Simulation summary

Crystal & Space group & System & Functional & Remark & Result \\
\hline
AlN (aluminum nitride) & - & Ru_Al, site fraction 1/36 & M06-SX & - & calculated gap between filled and empty levels 0.000 eV; net spin moment of the cell 1 μB; largest spin moment on one atom 0.726 μB \\
KCuH2 & C2/m & (110) surface, 8.3 Å film & r2SCAN & - & surface energy 0.43 J/m2 \\
IrCu & - & (110) film, about 8 Å thick ({110} on the underlying tetragonal axes), with Ag for the outermost Cu & LDA & - & density of states within about 0.2 eV of the Fermi level 1.064 states/eV per atom \\
Ca₅Ga & P4/mmm, No. 123 & - & SCAN+rVV10 & doubtful: it includes the strain energy of another functional's geometry & energy of formation -0.16 eV/atom \\
MoP₂ (molybdenum diphosphide) & Cmc2₁, No. 36 & Nb_Mo, site fraction 1/12 & HSE12 & - & density of states within about 0.4 eV of the Fermi level 0.121 states/eV per atom \\
NaCaCoH6 & F-43m & neutral Na vacancy, 36-atom cell, from the pure elements & r2SCAN & - & defect formation energy 3.76 eV \\
IrNi₃ & P4/mmm, No. 123 & - & r2SCAN+rVV10 & - & density of states within about 0.2 eV of the Fermi level 1.233 states/eV per atom; mean Fermi velocity 2.943 10⁵ m/s; spin polarisation near the Fermi level -45.95 %; largest spin moment on one atom 0.821 μB \\
Cr₂AuSe₄ & Fd3̄m, No. 227 & - & PBEsol & - & bulk modulus 87 GPa \\
Hf₂TiSnS₄Se₄ & C2/m, No. 12 & - & vdW-DF-C09 & - & density of states within about 0.4 eV of the Fermi level 0.206 states/eV per atom \\
Ca2LaCu & P4mm & neutral Cu-on-La antisite, 32-atom cell, from the pure elements & LDA & doubtful: it includes the strain energy of another functional's geometry & defect formation energy 1.10 eV \\
TaWCr₂ & Fm3̄m, No. 225 & - & MGGAC & - & density of states within about 0.2 eV of the Fermi level 0.594 states/eV per atom; mean Fermi velocity 5.049 10⁵ m/s \\
ZrTaPtGe₂ & Cm, No. 8 & - & SevenNet-0 (machine-learned potential) & - & shear modulus (Hill average) 20.26 GPa; Young's modulus (Hill average) 57.78 GPa; highest zone-centre vibration of the computed cell 253.5 cm⁻¹; Poisson's ratio (Hill average) 0.426; longitudinal speed of sound in a polycrystal 3.713 km/s; transverse speed of sound in a polycrystal 1.335 km/s \\
Sn₃Ge₅Se₅Te₃ & Pm, No. 6 & v_Ge⁰ (site 2 of 5), relative to the pure elements, supercell of 32 atoms & r2SCAN+rVV10 & doubtful: it includes the strain energy of another functional's geometry & defect formation energy 1.23 eV \\
Sn₃S₄Se₂ & - & 2D sheet & r2SCAN & - & ionization energy 6.52 eV \\
Ti₄GaC₂S(112̄0) slab & P6̄m2, No. 187 & slab thickness = 7.8 Å & r2SCAN & - & surface energy 2.38 J/m2 \\
In₉Sn₂Bi & P4/mmm, No. 123 & In_Sn⁰, relative to the pure elements, supercell of 24 atoms & HSE06 & doubtful: it includes the strain energy of another functional's geometry & defect formation energy -0.17 eV \\
W₂B (ditungsten boride) & I4/mcm, No. 140 & - & HSE06 & - & density of states within about 0.4 eV of the Fermi level 0.412 states/eV per atom \\
V₂MoFe & P4/mmm, No. 123 & neutral vanadium-on-iron antisite, 32-atom host supercell & r2SCAN & - & density of states within about 0.4 eV of the Fermi level 0.628 states/eV per atom \\
IrPd₂Zn₅(100) slab & I4/mmm, No. 139 & slab thickness = 5.8 Å & r2SCAN+D3(BJ) & - & calculated band gap 0.00 eV \\
WMo₂Cr & F4̄3m, No. 216 & - & PBEsol+DMFT & - & largest lasting moment of a d shell in the paramagnet 0.195 μB; largest instantaneous moment of a d shell 1.950 μB; mass enhancement of the quasiparticles 1.166 \\
Y₃O & P6₃22, No. 182 & - & r2SCAN & - & density of states within about 0.4 eV of the Fermi level 1.103 states/eV per atom \\
Zr₅S₂Se₈ & P1̄, No. 2 & As_S, site fraction 1/4 & r2SCAN+D3(BJ) & - & substitution energy 2.68 eV \\
MgCd₂Zn₂S₅(010) slab & Cm, No. 8 & slab thickness = 7.9 Å & PET-MAD-S 1.6 (machine-learned potential) & - & surface energy 0.50 J/m2 \\
SrCaCdP2 & Cmc21 & - & PET-OMat-S (machine-learned potential) & - & volume 25.3 Å³/atom \\